{"compound": "cubic diamond (carbon)", "system": "divacancy (VC–VC), most stable geometry for each charge state", "method": "HSE06", "remark": "the spin is unsure", "CTL (0/-1) referenced to the valence band edge, cell volume changed hydrostatically by -1.5% [eV]": 2.337, "CTL (0/-1) referenced to the valence band edge, cell volume changed hydrostatically by +1.5% [eV]": 2.348, "charge transition level ε(0/-1) relative to the VBM at +2% biaxial strain in the (001) plane, most favorable defect orientation [eV]": 2.227, "CTL (0/-1) from the valence band edge at -1% strain, [110] uniaxial loading, most favourable orientation [eV]": 2.361, "CTL (0/-1) from the valence band edge at +1% strain, [110] uniaxial loading, most favourable orientation [eV]": 2.333}
{"compound": "baddeleyite (zirconia)", "system": "Ag substituting for Zr (AgZr), most stable geometry for each charge state", "method": "HSE06", "remark": "the supercell may bias an open shell's anisotropy; not checked against measurements", "CTL (-1/-2) referenced to the valence band edge, cell volume changed hydrostatically by -1.5% [eV]": 2.145, "CTL (-1/-2) referenced to the valence band edge, cell volume changed hydrostatically by +1.5% [eV]": 2.021, "ε(-1/-2) − E_VBM at -2% biaxial (001) strain [eV]": 2.268, "ε(-1/-2) − E_VBM at +2% biaxial (001) strain [eV]": 1.897, "CTL (-1/-2) referenced to the valence band edge at -1% strain, uniaxial loading along [100] [eV]": 2.138, "CTL (-1/-2) referenced to the valence band edge at +1% strain, uniaxial loading along [100] [eV]": 2.009}
{"compound": "aluminum nitride", "system": "vacancy–H defect pair (Vac_N–Hᵢ), most stable geometry for each charge state", "method": "HSE06", "remark": "not checked against measurements", "CTL (-1/-2) referenced to the valence band edge, cell volume changed hydrostatically by -1.5% [eV]": 5.278, "CTL (-1/-2) referenced to the valence band edge, cell volume changed hydrostatically by +1.5% [eV]": 5.210, "ε(-1/-2) − E_VBM at -2% biaxial (001) strain [eV]": 5.409, "ε(-1/-2) − E_VBM at +2% biaxial (001) strain [eV]": 5.056, "CTL (-1/-2) from the valence band edge at -1% strain, [100] uniaxial loading, most favourable orientation [eV]": 5.287, "CTL (-1/-2) from the valence band edge at +1% strain, [100] uniaxial loading, most favourable orientation [eV]": 5.228}
{"compound": "monoclinic gallium oxide", "system": "Hg substituting for Ga (HgGa), most stable geometry for each charge state", "method": "HSE06", "remark": "the supercell may bias an open shell's anisotropy; not checked against measurements", "CTL (+1/0) referenced to the valence band edge, cell volume changed hydrostatically by -1.5% [eV]": 1.154, "CTL (+1/0) referenced to the valence band edge, cell volume changed hydrostatically by +1.5% [eV]": 1.096, "ε(+1/0) − E_VBM at -2% biaxial (001) strain [eV]": 1.210, "ε(+1/0) − E_VBM at +2% biaxial (001) strain [eV]": 0.946, "CTL (+1/0) referenced to the valence band edge at -1% strain, uniaxial loading along [100] [eV]": 1.122, "CTL (+1/0) referenced to the valence band edge at +1% strain, uniaxial loading along [100] [eV]": 1.123}
{"compound": "silicon", "system": "As–F defect pair (As_Si–Fᵢ), most stable geometry for each charge state", "method": "HSE06", "remark": "the pair may not be bound", "CTL (+2/0) referenced to the valence band edge, cell volume changed hydrostatically by -1.5% [eV]": 0.231, "CTL (+2/0) referenced to the valence band edge, cell volume changed hydrostatically by +1.5% [eV]": 0.289, "charge transition level ε(+2/0) relative to the VBM at -2% biaxial strain in the (001) plane, most favorable defect orientation [eV]": 0.120, "charge transition level ε(+2/0) relative to the VBM at +2% biaxial strain in the (001) plane, most favorable defect orientation [eV]": 0.145, "CTL (+2/0) from the valence band edge at -1% strain, [110] uniaxial loading, most favourable orientation [eV]": 0.196, "CTL (+2/0) from the valence band edge at +1% strain, [110] uniaxial loading, most favourable orientation [eV]": 0.254}
{"compound": "gallium phosphide", "system": "gallium–phosphorus divacancy (VGa–VP), most stable geometry for each charge state", "method": "HSE06", "remark": "not checked against measurements", "CTL (+1/0) referenced to the valence band edge, cell volume changed hydrostatically by -1.5% [eV]": 0.349, "CTL (+1/0) referenced to the valence band edge, cell volume changed hydrostatically by +1.5% [eV]": 0.408, "charge transition level ε(+1/0) relative to the VBM at +2% biaxial strain in the (001) plane, most favorable defect orientation [eV]": 0.344, "CTL (+1/0) from the valence band edge at -1% strain, [110] uniaxial loading, most favourable orientation [eV]": 0.317, "CTL (+1/0) from the valence band edge at +1% strain, [110] uniaxial loading, most favourable orientation [eV]": 0.377}
{"compound": "ferroelectric orthorhombic hafnium oxide", "system": "oxygen divacancy (VO–VO), most stable geometry for each charge state", "method": "HSE06", "remark": "the pair may not be bound; a doubtful electronic state; its two charges lie on unlike sites or axes; not checked against measurements", "CTL (+4/+2) referenced to the valence band edge, cell volume changed hydrostatically by -1.5% [eV]": 3.686, "CTL (+4/+2) referenced to the valence band edge, cell volume changed hydrostatically by +1.5% [eV]": 3.702, "ε(+4/+2) − E_VBM at +2% biaxial (001) strain [eV]": 3.656, "CTL (+4/+2) referenced to the valence band edge at -1% strain, uniaxial loading along [100] [eV]": 3.707, "CTL (+4/+2) referenced to the valence band edge at +1% strain, uniaxial loading along [100] [eV]": 3.680}
{"compound": "α-quartz SiO2", "space_group": "P3221", "system": "F on O's site next to interstitial H, in its lowest form at each charge", "method": "HSE06", "remark": "the pair may not be bound; not checked against measurements", "CTL (+2/0) referenced to the valence band edge, cell volume changed hydrostatically by -1.5% [eV]": 2.935, "CTL (+2/0) referenced to the valence band edge, cell volume changed hydrostatically by +1.5% [eV]": 2.825, "ε(+2/0) − E_VBM at -2% biaxial (001) strain [eV]": 3.022, "ε(+2/0) − E_VBM at +2% biaxial (001) strain [eV]": 2.735, "CTL (+2/0) from the valence band edge at -1% strain, [100] uniaxial loading, most favourable orientation [eV]": 2.918, "CTL (+2/0) from the valence band edge at +1% strain, [100] uniaxial loading, most favourable orientation [eV]": 2.841}
{"compound": "zinc blende Si₀.₅Ge₀.₅", "system": "Ga–H defect pair (Ga_Si–Hᵢ), alloy with ordered site occupancies, energetically preferred defect structure taken separately for each charge", "method": "HSE06", "remark": "the pair may not be bound; not checked against measurements", "CTL (0/-2) referenced to the valence band edge, cell volume changed hydrostatically by -1.5% [eV]": 1.029, "CTL (0/-2) referenced to the valence band edge, cell volume changed hydrostatically by +1.5% [eV]": 1.082, "CTL (0/-2) from the valence band edge at -1% strain, [110] uniaxial loading, most favourable orientation [eV]": 0.973}
{"compound": "4H-silicon carbide", "system": "Au substituting for Si (AuSi), most stable geometry for each charge state", "method": "HSE06", "remark": "not checked against measurements", "CTL (+1/0) referenced to the valence band edge, cell volume changed hydrostatically by -1.5% [eV]": 0.575, "CTL (+1/0) referenced to the valence band edge, cell volume changed hydrostatically by +1.5% [eV]": 0.543, "ε(+1/0) − E_VBM at -2% biaxial (001) strain [eV]": 0.581, "CTL (+1/0) from the valence band edge at -1% strain, [100] uniaxial loading, most favourable orientation [eV]": 0.558, "CTL (+1/0) from the valence band edge at +1% strain, [100] uniaxial loading, most favourable orientation [eV]": 0.549}
{"compound": "IGZO", "space_group": "P2/m", "system": "Li–vacancy defect pair (LiZn–VO), ordered cation distribution, stable (not metastable) configuration for each charge state", "method": "HSE06", "remark": "not checked against measurements", "CTL (+1/-1) referenced to the valence band edge, cell volume changed hydrostatically by -1.5% [eV]": 2.866, "CTL (+1/-1) referenced to the valence band edge, cell volume changed hydrostatically by +1.5% [eV]": 2.915, "ε(+1/-1) − E_VBM at -2% biaxial (001) strain [eV]": 2.877, "CTL (+1/-1) referenced to the valence band edge at -1% strain, uniaxial loading along [100] [eV]": 2.873, "CTL (+1/-1) referenced to the valence band edge at +1% strain, uniaxial loading along [100] [eV]": 2.904}
{"compound": "gallium arsenide", "system": "antisite As on the Ga sublattice (AsGa), most stable geometry for each charge state", "method": "HSE06", "CTL (+1/0) referenced to the valence band edge, cell volume changed hydrostatically by -1.5% [eV]": 0.834, "CTL (+1/0) referenced to the valence band edge, cell volume changed hydrostatically by +1.5% [eV]": 0.796, "ε(+1/0) − E_VBM at -2% biaxial (001) strain [eV]": 0.752, "ε(+1/0) − E_VBM at +2% biaxial (001) strain [eV]": 0.640, "CTL (+1/0) referenced to the valence band edge at -1% strain, uniaxial loading along [110] [eV]": 0.759, "CTL (+1/0) referenced to the valence band edge at +1% strain, uniaxial loading along [110] [eV]": 0.769}
{"compound": "germanium", "system": "vacancy–O defect pair (Vac_Ge–Oᵢ), most stable geometry for each charge state", "method": "HSE06", "CTL (0/-1) referenced to the valence band edge, cell volume changed hydrostatically by -1.5% [eV]": 0.346, "CTL (0/-1) referenced to the valence band edge, cell volume changed hydrostatically by +1.5% [eV]": 0.305, "charge transition level ε(0/-1) relative to the VBM at -2% biaxial strain in the (001) plane, most favorable defect orientation [eV]": 0.354, "charge transition level ε(0/-1) relative to the VBM at +2% biaxial strain in the (001) plane, most favorable defect orientation [eV]": 0.145, "CTL (0/-1) from the valence band edge at -1% strain, [110] uniaxial loading, most favourable orientation [eV]": 0.260, "CTL (0/-1) from the valence band edge at +1% strain, [110] uniaxial loading, most favourable orientation [eV]": 0.280}
{"compound": "wurtzite GaN", "space_group": "P63mc", "system": "interstitial Ir, in its lowest form at each charge", "method": "HSE06", "remark": "not checked against measurements", "CTL (+1/0) referenced to the valence band edge, cell volume changed hydrostatically by -1.5% [eV]": 2.289, "CTL (+1/0) referenced to the valence band edge, cell volume changed hydrostatically by +1.5% [eV]": 2.255, "ε(+1/0) − E_VBM at -2% biaxial (001) strain [eV]": 2.385, "ε(+1/0) − E_VBM at +2% biaxial (001) strain [eV]": 2.018, "CTL (+1/0) from the valence band edge at -1% strain, [100] uniaxial loading, most favourable orientation [eV]": 2.196, "CTL (+1/0) from the valence band edge at +1% strain, [100] uniaxial loading, most favourable orientation [eV]": 2.179}
{"compound": "alpha-Al2O3", "space_group": "R-3c", "system": "Nb on Al's site, in its lowest form at each charge", "method": "HSE06", "remark": "the supercell may bias an open shell's anisotropy; not checked against measurements", "CTL (+2/+1) referenced to the valence band edge, cell volume changed hydrostatically by -1.5% [eV]": 3.568, "CTL (+2/+1) referenced to the valence band edge, cell volume changed hydrostatically by +1.5% [eV]": 3.579, "ε(+2/+1) − E_VBM at -2% biaxial (001) strain [eV]": 3.518, "ε(+2/+1) − E_VBM at +2% biaxial (001) strain [eV]": 3.404, "CTL (+2/+1) from the valence band edge at -1% strain, [100] uniaxial loading, most favourable orientation [eV]": 3.546, "CTL (+2/+1) from the valence band edge at +1% strain, [100] uniaxial loading, most favourable orientation [eV]": 3.528}
{"compound": "beta-silicon nitride", "system": "O–vacancy defect pair (ON–VN), most stable geometry for each charge state", "method": "HSE06", "remark": "the pair may not be bound; its two charges lie on unlike sites or axes; not checked against measurements", "CTL (+2/0) referenced to the valence band edge, cell volume changed hydrostatically by -1.5% [eV]": 2.040, "CTL (+2/0) referenced to the valence band edge, cell volume changed hydrostatically by +1.5% [eV]": 2.003, "ε(+2/0) − E_VBM at -2% biaxial (001) strain [eV]": 1.995, "ε(+2/0) − E_VBM at +2% biaxial (001) strain [eV]": 2.043, "CTL (+2/0) from the valence band edge at -1% strain, [100] uniaxial loading, most favourable orientation [eV]": 1.970, "CTL (+2/0) from the valence band edge at +1% strain, [100] uniaxial loading, most favourable orientation [eV]": 1.976}
{"compound": "sinoite (disilicon dinitride oxide)", "system": "nitrogen–silicon divacancy (VN–VSi), most stable geometry for each charge state", "method": "HSE06", "remark": "the supercell may bias an open shell's anisotropy; not checked against measurements", "CTL (+1/0) referenced to the valence band edge, cell volume changed hydrostatically by -1.5% [eV]": 0.952, "CTL (+1/0) referenced to the valence band edge, cell volume changed hydrostatically by +1.5% [eV]": 0.961, "ε(+1/0) − E_VBM at -2% biaxial (001) strain [eV]": 1.054, "ε(+1/0) − E_VBM at +2% biaxial (001) strain [eV]": 0.951, "CTL (+1/0) referenced to the valence band edge at -1% strain, uniaxial loading along [100] [eV]": 1.027, "CTL (+1/0) referenced to the valence band edge at +1% strain, uniaxial loading along [100] [eV]": 0.873}
{"compound": "MgO", "space_group": "Fm-3m", "system": "Au on Mg's site, in its lowest form at each charge", "method": "HSE06", "remark": "the spin is unsure; the supercell may bias an open shell's anisotropy; not checked against measurements", "CTL (+1/0) referenced to the valence band edge, cell volume changed hydrostatically by -1.5% [eV]": 2.454, "CTL (+1/0) referenced to the valence band edge, cell volume changed hydrostatically by +1.5% [eV]": 2.370, "charge transition level ε(+1/0) relative to the VBM at -2% biaxial strain in the (001) plane, most favorable defect orientation [eV]": 2.206, "charge transition level ε(+1/0) relative to the VBM at +2% biaxial strain in the (001) plane, most favorable defect orientation [eV]": 2.176, "CTL (+1/0) from the valence band edge at -1% strain, [110] uniaxial loading, most favourable orientation [eV]": 2.344, "CTL (+1/0) from the valence band edge at +1% strain, [110] uniaxial loading, most favourable orientation [eV]": 2.319}
{"compound": "zinc oxide", "system": "Sn substituting for Zn (SnZn), most stable geometry for each charge state", "method": "HSE06", "remark": "unreliable, as a carrier is only weakly bound; not checked against measurements", "CTL (+2/+1) referenced to the valence band edge, cell volume changed hydrostatically by -1.5% [eV]": 1.991, "ε(+2/+1) − E_VBM at -2% biaxial (001) strain [eV]": 1.925, "CTL (+2/+1) referenced to the valence band edge at -1% strain, uniaxial loading along [100] [eV]": 1.955, "CTL (+2/+1) referenced to the valence band edge at +1% strain, uniaxial loading along [100] [eV]": 1.969}
{"compound": "ordered Hf₀.₅Zr₀.₅O₂", "space_group": "Pc", "system": "N–Si defect pair (NO–SiHf), alloy with ordered site occupancies, energetically preferred defect structure taken separately for each charge", "method": "HSE06", "remark": "the supercell may bias an open shell's anisotropy; its two charges lie on unlike sites or axes; a charge isn't stable at this strain; not checked against measurements", "CTL (+2/-1) referenced to the valence band edge, cell volume changed hydrostatically by -1.5% [eV]": 2.249, "CTL (+2/-1) referenced to the valence band edge at -1% strain, uniaxial loading along [100] [eV]": 2.186}
{"compound": "hexagonal lanthanum oxide", "space_group": "P-3m1", "system": "Al substituting for La (AlLa), most stable geometry for each charge state", "method": "HSE06", "remark": "the supercell may bias an open shell's anisotropy; not checked against measurements", "CTL (+1/0) referenced to the valence band edge, cell volume changed hydrostatically by -1.5% [eV]": 0.692, "CTL (+1/0) referenced to the valence band edge, cell volume changed hydrostatically by +1.5% [eV]": 0.698, "ε(+1/0) − E_VBM at -2% biaxial (001) strain [eV]": 0.615, "ε(+1/0) − E_VBM at +2% biaxial (001) strain [eV]": 0.663, "CTL (+1/0) from the valence band edge at -1% strain, [100] uniaxial loading, most favourable orientation [eV]": 0.677, "CTL (+1/0) from the valence band edge at +1% strain, [100] uniaxial loading, most favourable orientation [eV]": 0.721}
{"compound": "c-indium oxide", "system": "N–N defect pair (NO–NO), most stable geometry for each charge state", "method": "HSE06", "remark": "the supercell may bias an open shell's anisotropy; not checked against measurements", "CTL (+3/+2) referenced to the valence band edge, cell volume changed hydrostatically by -1.5% [eV]": 1.552, "CTL (+3/+2) referenced to the valence band edge, cell volume changed hydrostatically by +1.5% [eV]": 1.768, "charge transition level ε(+3/+2) relative to the VBM at -2% biaxial strain in the (001) plane, most favorable defect orientation [eV]": 1.396, "charge transition level ε(+3/+2) relative to the VBM at +2% biaxial strain in the (001) plane, most favorable defect orientation [eV]": 1.740, "CTL (+3/+2) from the valence band edge at -1% strain, [110] uniaxial loading, most favourable orientation [eV]": 1.617, "CTL (+3/+2) from the valence band edge at +1% strain, [110] uniaxial loading, most favourable orientation [eV]": 1.677}